First-principles data

Ba$_{2}$ZrPbO$_{6}$ [P4/mmm] | rSCAN | calculated energy gap: 0.92 eV
ordered W$_{0.5}$Mo$_{0.5}$N [Pmm2], +2% biaxial strain in the (001) plane | DFT-PBE | calculated energy gap: 0.00 eV
RbBiF$_{6}$ [R$\bar{3}$] | DFT-PBEsol | calculated energy gap: 3.14 eV
ZrWMo$_{2}$N$_{4}$ [P2/m], at 4.5 GPa | DFT-r2SCAN | calculated energy gap: 0.00 eV